{"compound": "amorphous Ga-Zn-O with Ga:Zn = 1:5", "system": "Zn atom (bonded to 3 O; to 4 O without the defect; 2.77 Å from the defect) at an O vacancy holding one H (charge +1; as H on metal; the missing O was bonded to 5 Zn; nearest metals Zn at 2.1 Å, Zn at 2.1 Å, Zn at 2.4 Å, Zn at 2.4 Å and Zn at 2.8 Å)", "method": "LAK on r2SCAN geometries", "remark": "such values missed their lab check; a learned potential made the glass", "⁶⁷Zn quadrupolar coupling constant C_Q [MHz]": 52.2}